Simulation summary

[PET-MAD-S 1.6+D3(BJ) (machine-learned potential)] Cl6LuY [C2]: energy of formation = -2.7 eV per atom
[LDA] lanthanum tantalate (LaTaO4) [C2/c], (010) surface plane, film 17.1 angstroms in thickness: ionization potential = 7.2 eV
[GGA-PBE] In2Pt(111) slab [Fm-3m], film 14.9 angstroms in thickness: density of states within about 0.2 eV of the Fermi level = 0.466 states/eV per atom
[GGA-PBEsol] NaCoF4 [Cmmm]: largest spin moment on one atom = 2.934 μB
[GGA-PBEsol] ZB gallium arsenide, neutral Ga monovacancy (VGa), 32 atoms/cell (remark: doubtful: the moment doesn't fit the electron count, so bands are partly filled on this k-mesh): net spin moment of the cell = 1.65 μB, largest spin moment on one atom = 0.085 μB
[GGA-PBEsol] Li5Sn2(0001) slab [R-3m], film 19.8 angstroms in thickness: surface energy = 0.8 J/m²
[GGA-PBE] Mo2Si6W, (001)-oriented slab, t_film ≈ 10 Å, surface ∥ parent {100}_tet, Nb replacing the outermost Mo: density of states within about 0.2 eV of the Fermi level = 0.447 states/eV per atom
[GGA-PBEsol] AlBP2, Zn dopant on an Al site (ZnAl) in a sheet, 1 out of 8: work function = 5.2 eV